Computed values

According to harmonic transition-state theory on optB88-vdW//rev-vdW-DF2, Al–ligand bond cleavage in Al(N(CH₃)₃)* to give Al* + N(CH₃)₃* on Mo(110) (remark: the same calculation in rev-vdW-DF2 missed its lab check on barriers) has a lg(k_fwd/s⁻¹) at 200 °C of 4.0, a lg(k_fwd/s⁻¹) at 300 °C of 5.6, a lg(k_fwd/s⁻¹) at 400 °C of 6.7 and a log10 kb (s⁻¹ per site, unit coverages) at 300 °C of 7.7. According to harmonic transition-state theory on RPBE//rev-vdW-DF2, I atom transfer from adsorbed SiF₂I₂ to the Si-terminated C54-TiSi₂(111) surface, leaving SiF₂I* (remark: the reactant is unbound in this method, so this means little) has a lg(k_fwd/s⁻¹) at 200 °C of 8.7, a lg(k_fwd/s⁻¹) at 300 °C of 9.4 and a lg(k_fwd/s⁻¹) at 400 °C of 9.8. At the harmonic transition-state theory on optB88-vdW//rev-vdW-DF2 level, the reaction cyclo[C(CH2CH3)(SiI2)CHCHCHCH]* → (EtCp)* + SiI2* on Si-terminated IrSi(011) (axes b < a < c) (remark: the same calculation in rev-vdW-DF2 missed its lab check on barriers; a lower path, on which other bonds change too, may exist) shows a lg(k_fwd/s⁻¹) at 200 °C of 3.6, a lg(k_fwd/s⁻¹) at 300 °C of 5.4, a lg(k_fwd/s⁻¹) at 400 °C of 6.7 and a log10 kb (s⁻¹ per site, unit coverages) at 300 °C of 4.7. According to harmonic transition-state theory on RPBE//rev-vdW-DF2, CH₃C(CH)N(ads) → CH₃CN(ads) + CH(ads) on Ni(111) has a lg(k_fwd/s⁻¹) at 200 °C of 3.8, a lg(k_fwd/s⁻¹) at 300 °C of 5.5, a lg(k_fwd/s⁻¹) at 400 °C of 6.7 and a log10 kb (s⁻¹ per site, unit coverages) at 300 °C of 3.7.